Formula & Space group & Theory & Result \\
\hline
melilite-type Eu2MgSi2O7 & - & PBEsol+U & C11 154 GPa; C12 73.7 GPa; C13 59.6 GPa; C33 144 GPa; C44 40.5 GPa; C66 54.0 GPa \\
GeSbP & Pm & r2SCAN+rVV10 and r2SCAN & C44 24.2 GPa; C55 19.0 GPa; C66 27.5 GPa; C15 10.5 GPa; C25 -1.8 GPa; C35 4.0 GPa \\